First-principles data

Calculations on HfCuZnSn (Pmmm) with DFT (r2SCAN) yield a K<sub>0</sub> of 118 GPa.
Calculations on Ba<sub>2</sub>MgTe<sub>3</sub>O<sub>12</sub> (R-3m) with DFT (r2SCAN) yield a K<sub>0</sub> of 85 GPa.
Calculations on Mg2IrAu (I4/mmm) with DFT (r2SCAN) yield a K<sub>0</sub> of 128 GPa.
Calculations on La2MnGaO6 (P21/c) with r2SCAN+U yield a K<sub>0</sub> of 161 GPa.
With DFT (r2SCAN), we obtain for Cu<sub>2</sub>Au<sub>3</sub>Zn<sub>2</sub> (C2/m) a K<sub>0</sub> of 134 GPa.
Calculations on LaScO3 (P63/mmc) with DFT (r2SCAN) yield a K<sub>0</sub> of 148 GPa.
With r2SCAN+rVV10, we obtain for InGaS2 (C2/c) a K<sub>0</sub> of 27 GPa.
With DFT (r2SCAN), we obtain for Ho2Re3Si5 (P4/mnc) a K<sub>0</sub> of 179 GPa.
With DFT (r2SCAN), we obtain for Rh<sub>2</sub>PdInB (P4/mmm) a K<sub>0</sub> of 197 GPa.
With DFT (r2SCAN), we obtain for La<sub>6</sub>RuRh<sub>2</sub>Pt (R3) a K<sub>0</sub> of 49 GPa.
Calculations on Rb3NaPbO4 (P21/c) with DFT (r2SCAN) yield a K<sub>0</sub> of 34 GPa.
Calculations on Sr<sub>2</sub>NbN<sub>3</sub> (C2/c) with DFT (r2SCAN) yield a K<sub>0</sub> of 78 GPa.